First-principles data

bare Ru(0001), reaction C6H15O3Si* → C6H14O3Si + H* at a full inhibitor layer of trimethoxy(propyl)silane (bound by Si(nPr)(OMe)3 → SiC6H15O3* + ½ H2; 1.9 per nm²), 1.57 nm² cell by transition-state theory on r2SCAN+rVV10 (remark: this method missed its lab check on layers' densities and losses) → Arrhenius activation energy of the forward reaction (250 °C) 0.58 eV, log10 of the prefactor of the forward reaction in s⁻¹ (250 °C) 13.3, log10 of the rate constant of the forward reaction in s⁻¹ (250 °C) 7.7, log10 of the reverse rate constant in s⁻¹ (250 °C) 5.7, Arrhenius activation energy of desorption of the gaseous product (250 °C) 2.14 eV, log10 of the prefactor of desorption of the gaseous product in s⁻¹ (250 °C) 21.7